Computed values

According to r²SCAN, MgPd$_{4}$Au$_{4}$ (I4/mmm, #139) has a volume of 16 Å³ per atom.